Crystal & Method & Remark & Defect formation energy at the boundary minus that of the same defect in bulk CuAl$_2$ [eV] \\
\hline
diffusion of the interstitial C along the (101)[010] symmetric tilt grain boundary in θ-CuAl2 & DFT (PBEsol) & not checked against measurements; a lower structure of the clean boundary exists & -0.62 \\